Simulation summary

DFT-r2SCAN run on Ca3RuGa3Ge2 in P-62m finished: real dielectric function ε1(633 nm) = 7.3, dielectric loss factor ε″ at 633 nm wavelength = 18
DFT-r2SCAN run on Ni5GeB in P4/mmm finished: real dielectric function ε1(633 nm) = -4.4, dielectric loss factor ε″ at 633 nm wavelength = 25
DFT-r2SCAN run on Heusler NdAu2In finished: real dielectric function ε1(633 nm) = -15, dielectric loss factor ε″ at 633 nm wavelength = 11
DFT-r2SCAN run on Y4BS3 in Cmmm finished: real dielectric function ε1(633 nm) = 0.09, dielectric loss factor ε″ at 633 nm wavelength = 7.5